DFT results

Task: estimate the r2SCAN result for the HfW2O6(110) surface (space group Pbcn).
Answer: IP 5.2 eV

Q: What does r²SCAN+rVV10 give for the Rb2ThO3(001) surface (space group Immm)?
A: The IP is 1.3 eV.

Task: estimate the r²SCAN+rVV10 result for the Bi2SeS2(0001) surface (space group P321).
Answer: IP 6.4 eV

Q: What does r2SCAN give for the LuBiO4(11-1) surface (space group P2/c)?
A: The IP is 6.2 eV.

Q: What does r2SCAN give for the Ba16AgHf3O24(1-10) surface (space group P-1)?
A: The IP is 3.5 eV.

Q: What does r2SCAN give for the (001) surface of BaSiTeSe2 (space group Pnma)?
A: The IP is 5.0 eV.

Q: What does r²SCAN+U give for the Mn2Sc3AlO8(001) surface (space group P21/m)?
A: The IP is 4.6 eV.

Task: estimate the r2SCAN result for the calcium orthovanadate(112) surface (space group I4122).
Answer: IP 5.8 eV